r²SCAN shifted to the HSE06 gap run on KCuPuS₃ in Cmcm, No. 63 finished: optical absorption coefficient for vertical transitions at a wavelength of 589 nm = 21 per μm
r²SCAN+U shifted to the HSE06 gap run on V₂(PO₄)(P₂O₇) in P-1, No. 2 finished: optical absorption coefficient for vertical transitions at a wavelength of 589 nm = 10 per μm
r²SCAN shifted to the HSE06 gap run on LiCu₂PdCl₆ in P1, No. 1 finished: optical absorption coefficient for vertical transitions at a wavelength of 589 nm = 22 per μm
r²SCAN+U shifted to the HSE06 gap run on Mn12O7F17 in P1 finished: optical absorption coefficient for vertical transitions at a wavelength of 589 nm = 16 per μm
r²SCAN+rVV10 shifted to the HSE06 gap run on C₁₀H₆N₂O₄S₂ in P2₁/c, No. 14 finished: optical absorption coefficient for vertical transitions at a wavelength of 589 nm = 9.8 per μm
r²SCAN+rVV10 shifted to the HSE06 gap run on Na₂TlReCl₈ in P2/m, No. 10 finished: optical absorption coefficient for vertical transitions at a wavelength of 589 nm = 21 per μm
r²SCAN+U shifted to the HSE06 gap run on MgMo₂O₂(PO₄)₂ in P1, No. 1 finished: optical absorption coefficient for vertical transitions at a wavelength of 589 nm = 14 per μm
r²SCAN shifted to the HSE06 gap run on Li₄GdTcO₆ in C2, No. 5 finished: optical absorption coefficient for vertical transitions at a wavelength of 589 nm = 14 per μm
r²SCAN shifted to the HSE06 gap run on Ca₂AgTeO₆ in P1, No. 1 finished: optical absorption coefficient for vertical transitions at a wavelength of 589 nm = 23 per μm
r²SCAN shifted to the HSE06 gap run on Mg₂VN₃ in C2/c, No. 15 finished: optical absorption coefficient for vertical transitions at a wavelength of 589 nm = 5.6 per μm
r²SCAN shifted to the HSE06 gap run on SrRhAsO₆ in P312, No. 149 finished: optical absorption coefficient for vertical transitions at a wavelength of 589 nm = 14 per μm
r²SCAN shifted to the HSE06 gap run on Rb3KCu2F9 in P-3m1 finished: optical absorption coefficient for vertical transitions at a wavelength of 589 nm = 5.3 per μm
r²SCAN+rVV10 shifted to the HSE06 gap run on ordered USe₁.₅S₀.₅ in C2/m, No. 12 finished: optical absorption coefficient for vertical transitions at a wavelength of 589 nm = 15 per μm
r²SCAN shifted to the HSE06 gap run on Li2UV2S6 in C2/m finished: optical absorption coefficient for vertical transitions at a wavelength of 589 nm = 18 per μm, ideal solar cell efficiency for a 0.5 μm thick absorber with direct absorption only = 28.5 %
r²SCAN shifted to the HSE06 gap run on CaAgF₆ in C2/m, No. 12 finished: optical absorption coefficient for vertical transitions at a wavelength of 589 nm = 3.9 per μm
r²SCAN+rVV10 shifted to the HSE06 gap run on RbHgF in P4/nmm finished: optical absorption coefficient for vertical transitions at a wavelength of 589 nm = 19 per μm
r²SCAN+rVV10 shifted to the HSE06 gap run on C₂₄H₂₂I₆S₆ in P-1, No. 2 finished: optical absorption coefficient for vertical transitions at a wavelength of 589 nm = 11 per μm
r²SCAN+rVV10 shifted to the HSE06 gap run on C₄₄H₂₄N₄ in P-1, No. 2 finished: optical absorption coefficient for vertical transitions at a wavelength of 589 nm = 16 per μm
r²SCAN shifted to the HSE06 gap run on CrP₂O₈ in C2/c, No. 15 finished: optical absorption coefficient for vertical transitions at a wavelength of 589 nm = 28 per μm
r²SCAN shifted to the HSE06 gap run on Li₂AgRuCl₈ in P2/m, No. 10 finished: optical absorption coefficient for vertical transitions at a wavelength of 589 nm = 21 per μm
r²SCAN shifted to the HSE06 gap run on K₃Ca(PO₄)₂ in C2/m, No. 12 finished: optical absorption coefficient for vertical transitions at a wavelength of 589 nm = 19 per μm
r²SCAN shifted to the HSE06 gap run on CsNa2Cu3P2 in R-3m finished: optical absorption coefficient for vertical transitions at a wavelength of 589 nm = 15 per μm
r²SCAN shifted to the HSE06 gap run on Na(O₂)₂ in P4/mbm, No. 127 finished: optical absorption coefficient for vertical transitions at a wavelength of 589 nm = 13 per μm
r²SCAN shifted to the HSE06 gap run on Li₂TaO₃ in C2/m, No. 12 finished: optical absorption coefficient for vertical transitions at a wavelength of 589 nm = 13 per μm
r²SCAN+rVV10 shifted to the HSE06 gap run on HgTaI6 in C2/m finished: optical absorption coefficient for vertical transitions at a wavelength of 589 nm = 16 per μm
r²SCAN+U shifted to the HSE06 gap run on MgV₄O₄(PO₄)₄ in P-1, No. 2 finished: optical absorption coefficient for vertical transitions at a wavelength of 589 nm = 11 per μm
r²SCAN shifted to the HSE06 gap run on Li₃Sr₂IrO₆ in P-1, No. 2 finished: optical absorption coefficient for vertical transitions at a wavelength of 589 nm = 9.3 per μm
r²SCAN+rVV10 shifted to the HSE06 gap run on FrIBr6 in C2/m finished: optical absorption coefficient for vertical transitions at a wavelength of 589 nm = 27 per μm
r²SCAN+rVV10 shifted to the HSE06 gap run on CuBrCl₄ in C2/c, No. 15 finished: optical absorption coefficient for vertical transitions at a wavelength of 589 nm = 22 per μm, ideal solar cell efficiency for a 0.5 μm thick absorber with direct absorption only = 31.2 %
r²SCAN shifted to the HSE06 gap run on SrRuO3 in C2/m finished: optical absorption coefficient for vertical transitions at a wavelength of 589 nm = 9.6 per μm
r²SCAN shifted to the HSE06 gap+SOC run on Na2Tl2OsO6 in C2/m finished: optical absorption coefficient for vertical transitions at a wavelength of 589 nm = 29 per μm
r²SCAN+rVV10 shifted to the HSE06 gap run on Rb2CuAuBr2Cl4 in I4/mmm finished: optical absorption coefficient for vertical transitions at a wavelength of 589 nm = 36 per μm